Task: estimate the r2SCAN+rVV10 result for NF3 adsorption on chlorinated monoclinic HfO2(-111) bearing 2.3 μ1-Cl and 6.9 μ2-Cl per nm² (molecular adsorption, coverage 0.76 nm⁻²).
Answer: slab deformation energy 0.00 eV, deformation energy of the adsorbate 0.00 eV, interaction energy of the strained adsorbate and surface in the distortion/interaction analysis -0.22 eV, nonlocal correlation contribution to the adsorption energy (dispersion) -0.15 eV, adsorption-induced change in zero-point energy 0.02 eV and highest harmonic vibrational frequency of the adsorbate 1048 cm-1

Task: estimate the r2SCAN ΔSCF on r2SCAN+rVV10 geometries result for a Hf atom (in a molecule with no bond to the surface; bonded to O and 11 C) of intact adsorbed Hf(MeCp)2Me(OMe) on α-cristobalite SiO2(101) with 2.4 OSiMe3 and 2.4 OH per nm² (coverage 0.61 per nm²) (remark: its lab check passed, but had no case like this; one of several forms of this termination; its calibration, in a metal, may not carry over; less sure for a transition metal in a compound).
Answer: Hf 4f7/2 core ionization energy (relative to the vacuum level of the surface with no adsorbate, calibrated using one experimental peak) 20.11 eV